DFT results

At the DFT (PBEsol) level, K2YO6I [Fm-3m] (+2% biaxial strain in the (001) plane) shows a frequency of the lowest Γ-point optical mode (negative values denote imaginary frequencies) of 100.4 cm-1. At the hybrid DFT (HSE06) level, Sc2AlGaN4 [C2/m, no. 12] (-1.2% (001) biaxial strain) shows a calculated bandgap energy of 2.27 eV. According to hybrid DFT (HSE06), Ta5VN6 [P-6, no. 174] (remark: doubtful) has an average DOS within approximately ±0.4 eV of the Fermi level of 0.087 states/eV per atom. According to r2SCAN+rVV10, YMn2Si2 [Fmmm, no. 69] has an average DOS within approximately ±0.4 eV of the Fermi level of 0.530 states/eV per atom, a DOS spin polarization near E_F of -26.07 % and a maximum local spin moment of 2.427 Bohr magnetons. In the lab, YMn2Si2 (phase not stated) shows an ordered moment of 1.8 μB (for Mn, 80 K, approximate, common to the compound series, neutron diffraction).